{"compound": "CuPd(110) in contact with Ta2O5(110)", "method": "r2SCAN+rVV10", "remark": "this method failed a lab check: a work of adhesion's change between two substrates", "work of separation [J/m²]": 1.19, "work of adhesion (at most twice the metal's surface energy) [J/m²]": 1.19, "contact angle [degrees]": 113}
{"compound": "orthorhombic ZrPtGe(001) with a rhombohedral As(0001) overlayer", "method": "r2SCAN+rVV10", "work of separation [J/m²]": 1.33, "shortest distance across [Å]": 2.41, "contact potential [eV]": -0.05}
{"compound": "rhombohedral Bi2Se3(0001) with a hexagonal Re(0001) overlayer", "method": "r2SCAN+rVV10", "remark": "this method failed a lab check: work of separation", "work of separation [J/m²]": 1.86}
{"compound": "fcc Cu(100) with a tetragonal Pd4S(001) overlayer", "method": "r2SCAN+rVV10", "work of separation [J/m²]": 3.60, "shortest distance across [Å]": 2.45, "contact potential [eV]": 0.14}
{"compound": "Fm-3m Rh2P(100) on Fm-3m LaN(100)", "method": "r2SCAN+rVV10", "remark": "this method failed a lab check: work of separation", "work of separation [J/m²]": 3.39}
{"compound": "1:2 ordered perovskite Ba3MgNb2O9(11-20) with a cubic V3Sn(110) overlayer", "method": "r2SCAN+rVV10", "remark": "this method failed a lab check: work of separation", "work of separation [J/m²]": 2.50}
{"compound": "R-3m As(0001) on Pm-3m Sc3InN(100)", "method": "r2SCAN+rVV10", "work of separation [J/m²]": 1.92, "shortest distance across [Å]": 2.55, "contact potential [eV]": 0.99}
{"compound": "cubic YN(100) with a cubic AuZn(100) overlayer", "method": "r2SCAN+rVV10", "remark": "this method failed a lab check: work of separation", "work of separation [J/m²]": 1.90}
{"compound": "Fe(110) on SnO2(110) (rutile structure)", "method": "r2SCAN+rVV10", "remark": "this method failed a lab check: a work of adhesion's change between two substrates", "work of separation [J/m²]": 2.40, "work of adhesion (at most twice the metal's surface energy) [J/m²]": 2.40, "contact angle [degrees]": 99}
{"compound": "orthorhombic Ta3N5(001) with a cubic NiAl(110) overlayer", "method": "r2SCAN+rVV10", "remark": "this method failed a lab check: work of separation", "work of separation [J/m²]": 1.75}
{"compound": "rhombohedral LaSb5O12(10-11) with a monoclinic TaSe3(10-1) overlayer", "method": "r2SCAN+rVV10", "remark": "this method failed a lab check: work of separation", "work of separation [J/m²]": 0.36}
{"compound": "TiAl(101) in contact with Ta2C(01−12)", "method": "r2SCAN+rVV10", "work of separation [J/m²]": 3.50, "work of adhesion (at most twice the metal's surface energy) [J/m²]": 3.50, "contact angle [degrees]": 45, "spacing [Å]": 1.96}
{"compound": "tetragonal InGaSb2(100) [zincblende (110)] with a tetragonal CdZnTe2(100) [zincblende (110)] overlayer", "method": "r2SCAN+rVV10", "work of separation [J/m²]": 0.98, "shortest distance across [Å]": 2.61, "interface dipole [eV]": 0.08}
{"compound": "tetragonal BaWO4(101) with a hexagonal CdSe(10-10) overlayer", "method": "r2SCAN+rVV10", "work of separation [J/m²]": 0.48, "shortest distance across [Å]": 2.27, "interface dipole [eV]": 1.77}
{"compound": "F-43m InP(110) on F-43m BAs(110)", "method": "r2SCAN+rVV10", "work of separation [J/m²]": 1.43, "shortest distance across [Å]": 1.95, "interface dipole [eV]": -0.74}
{"compound": "tetragonal Ca4As2O(101) with a wurtzite-stannite Cu2MgSiSe4(010) overlayer", "method": "r2SCAN+rVV10", "work of separation [J/m²]": 0.92, "shortest distance across [Å]": 2.21, "interface dipole [eV]": 1.65}
{"compound": "hexagonal AlB2(10-11) with a tetragonal TiAl(110) overlayer", "method": "r2SCAN+rVV10", "work of separation [J/m²]": 2.91, "shortest distance across [Å]": 2.17, "contact potential [eV]": -0.28}
{"compound": "Rh(001) in contact with Sc2O3(110)", "method": "r2SCAN+rVV10", "remark": "this method failed a lab check: a work of adhesion's change between two substrates", "work of separation [J/m²]": 1.57, "work of adhesion (at most twice the metal's surface energy) [J/m²]": 1.57, "contact angle [degrees]": 119}
{"compound": "I4/mmm NbGa3(112) on P-1 HfZrO4(001) [baddeleyite (001)]", "method": "r2SCAN+rVV10", "remark": "this method failed a lab check: work of separation", "work of separation [J/m²]": 1.54}
{"compound": "Fm-3m TaN(100) on Pm-3m NbO(100)", "method": "r2SCAN+rVV10", "work of separation [J/m²]": 4.12, "shortest distance across [Å]": 2.28, "contact potential [eV]": 0.62}
{"compound": "Al3Sc(111) in contact with HfGeO4(001)", "method": "r2SCAN+rVV10", "remark": "this method failed its lab check", "work of separation [J/m²]": 1.49, "work of adhesion (at most twice the metal's surface energy) [J/m²]": 1.49, "contact angle [degrees]": 90}
{"compound": "Ru(0001) on NaCl(110) (rock salt structure)", "method": "r2SCAN+rVV10", "remark": "this method failed a lab check: a work of adhesion's change between two substrates", "work of separation [J/m²]": 0.65, "work of adhesion (at most twice the metal's surface energy) [J/m²]": 0.65, "contact angle [degrees]": 143}
{"compound": "Fm-3m LaBi(100) on Fm-3m NaF(100)", "method": "r2SCAN+rVV10", "remark": "this method failed a lab check: work of separation", "work of separation [J/m²]": 0.54}
{"compound": "tetragonal PdS(001) with a tetragonal LaOCl(001) overlayer", "method": "r2SCAN+rVV10", "work of separation [J/m²]": 0.39, "shortest distance across [Å]": 2.56, "interface dipole [eV]": -0.66}
{"compound": "P43212 ZnP2(001) on Pcca BiGaO3(100)", "method": "r2SCAN+rVV10", "work of separation [J/m²]": 0.98, "shortest distance across [Å]": 2.01, "interface dipole [eV]": 1.01}
{"compound": "cubic ZrOS(100) with a stannite Ag2ZnSnS4(001) overlayer", "method": "r2SCAN+rVV10", "work of separation [J/m²]": 1.36, "shortest distance across [Å]": 2.48, "interface dipole [eV]": 0.26}
{"compound": "TiO2(112) (I4_1/amd) with a perovskite KMgH3(100) overlayer", "method": "r2SCAN+rVV10", "work of separation [J/m²]": 0.99, "shortest distance across [Å]": 1.81, "interface dipole [eV]": -1.83}
{"compound": "Fd-3m Ge(110) on Pnma MoO3(100)", "method": "r2SCAN+rVV10", "work of separation [J/m²]": 0.75, "shortest distance across [Å]": 1.83, "interface dipole [eV]": -1.85}
{"compound": "C15 ZrW2(100) with a fcc Cu(100) overlayer", "method": "r2SCAN+rVV10", "work of separation [J/m²]": 3.99, "shortest distance across [Å]": 2.45, "contact potential [eV]": 0.39}
{"compound": "Cr(110) in contact with Zr-terminated SrZrO3(101)", "method": "r2SCAN+rVV10", "remark": "this method failed a lab check: a work of adhesion's change between two substrates", "work of separation [J/m²]": 1.95, "work of adhesion (at most twice the metal's surface energy) [J/m²]": 1.95, "contact angle [degrees]": 112}
{"compound": "cubic CrN(100) with a cubic MgAu(110) overlayer", "method": "r2SCAN+rVV10", "remark": "this method failed a lab check: work of separation", "work of separation [J/m²]": 1.34}
{"compound": "corundum-type Mg4Nb2O9(0001) with a B2 VTc(111) overlayer", "method": "r2SCAN+rVV10", "remark": "this method failed a lab check: work of separation", "work of separation [J/m²]": 1.66}